crystal & case & theory & result \\
\hline
Al:HfO$_2$ in the non-polar Pbcn phase, with Al on 12.5% of cation sites and compensating V_O on 3.12% of O sites & clamped to the polar phase's (001) plane at -2% biaxial strain, in its own lowest orientation, one quasi-random Hf28Al4O62 cell & r2SCAN+rVV10 & effective coordination number of Al 4.9; mean bond length of Al 1.862 Å; effective coordination number of Hf 5.7; mean bond length of Hf 2.073 Å; effective coordination number of O 2.8; mean bond length of O 2.041 Å \\
antipolar orthorhombic (Pbca) ZrO2 with Al on 12.5% of the cation sites and compensating vacancies on 3.12% of the O sites, with the dopants clustered on neighbouring sites & stress-free, Zr28Al4O62 cell & r2SCAN+rVV10 & effective coordination number of Al 5.2; mean bond length of Al 1.923 Å; effective coordination number of Zr 6.7; mean bond length of Zr 2.140 Å; effective coordination number of O 3.3; mean bond length of O 2.106 Å \\
layered hexagonal AlN alloyed with Mg and Hf (16.7% and 16.7% of the cation sublattice, respectively), flat layers imposed & clamped to the wurtzite phase's (0001) plane at -1% biaxial strain, one quasi-random Al32Mg8Hf8N48 cell & r2SCAN+rVV10 & effective coordination number of Al 3.4; mean bond length of Al 1.825 Å; effective coordination number of Mg 3.8; mean bond length of Mg 1.970 Å; effective coordination number of Hf 4.2; mean bond length of Hf 2.015 Å \\
layered hexagonal (held flat) AlN with Be on 4.17% of the cation sites and Ge on 4.17% of the cation sites & stress-free, one quasi-random Al44Be2Ge2N48 cell & r2SCAN+rVV10 & effective coordination number of Al 4.6; mean bond length of Al 1.940 Å; effective coordination number of Be 3.7; mean bond length of Be 1.848 Å; effective coordination number of Ge 4.5; mean bond length of Ge 1.909 Å \\